First-principles data

We ran r²SCAN+rVV10 on Pa4Na3RbS12 (Im-3) and found that its distance between the nearest protactinium and sulfur atoms is 2.63 Å, its distance between the nearest sodium and sulfur atoms is 2.83 Å and its distance between the nearest rubidium and sulfur atoms is 3.58 Å.
We ran r²SCAN+rVV10 on Ag5Ge2Te7 (C2) and found that its distance between the nearest germanium and tellurium atoms is 2.59 Å and its distance between the nearest silver and tellurium atoms is 2.72 Å.
We ran r2SCAN on VMg2Ac3O9 (P-3m1) and found that its distance between the nearest vanadium and oxygen atoms is 1.87 Å, its distance between the nearest magnesium and oxygen atoms is 1.99 Å and its distance between the nearest actinium and oxygen atoms is 2.65 Å.
We ran r²SCAN+rVV10 on C7H6BNO3 (P2_1/c) and found that its distance between the nearest hydrogen and oxygen atoms is 0.99 Å, its distance between the nearest hydrogen and nitrogen atoms is 1.03 Å, its distance between the nearest carbon and hydrogen atoms is 1.08 Å, its distance between the nearest carbon and oxygen atoms is 1.26 Å, its distance between the nearest boron and oxygen atoms is 1.34 Å and its distance between the nearest oxygen and nitrogen atoms is 1.38 Å.
We ran r²SCAN+rVV10 on Sc4SeBr6 (Pbam) and found that its distance between the nearest scandium and selenium atoms is 2.54 Å and its distance between the nearest scandium and bromine atoms is 2.73 Å.
When HfTl2I4Br2 (C2/m) is calculated with r²SCAN+rVV10, the distance between the nearest hafnium and bromine atoms is 2.58 Å, the distance between the nearest hafnium and iodine atoms is 2.85 Å and the distance between the nearest thallium and bromine atoms is 3.39 Å.
We ran r2SCAN on CrNaSeS (R3m) and found that its distance between the nearest chromium and sulfur atoms is 2.46 Å, its distance between the nearest chromium and selenium atoms is 2.54 Å and its distance between the nearest sodium and sulfur atoms is 2.82 Å.
When TaRaNaSe4 (P2_1/m) is calculated with r²SCAN+rVV10, the distance between the nearest tantalum and selenium atoms is 2.36 Å, the distance between the nearest sodium and selenium atoms is 3.05 Å and the distance between the nearest radium and selenium atoms is 3.29 Å.
We ran r²SCAN+rVV10 on K3TlIn2I6 (C2/m) and found that its distance between the nearest indium and iodine atoms is 3.48 Å, its distance between the nearest potassium and iodine atoms is 3.48 Å and its distance between the nearest thallium and iodine atoms is 3.50 Å.
When TaGeAs (P4/nmm) is calculated with r2SCAN, the shortest Ge–Ge distance is 2.54 Å and the distance between the nearest tantalum and arsenic atoms is 2.73 Å.
We ran r2SCAN on AgCu4Zr (F-43m) and found that its shortest Cu–Cu distance is 2.44 Å, its distance between the nearest copper and silver atoms is 2.87 Å and its distance between the nearest zirconium and copper atoms is 2.88 Å.
When PdNiLaAs2 (P4/nmm) is calculated with r2SCAN, the distance between the nearest nickel and arsenic atoms is 2.37 Å, the distance between the nearest palladium and arsenic atoms is 2.59 Å and the distance between the nearest lanthanum and arsenic atoms is 3.20 Å.